{"compound": "La2Pd6BSn", "space_group": "C2/m, No. 12", "system": "neutral Kr at an interstitial site (Kr_i), supercell of 30 atoms", "method": "r2SCAN+D3(BJ)+SOC", "density of states within about 0.4 eV of the Fermi level [states/eV per atom]": 0.430}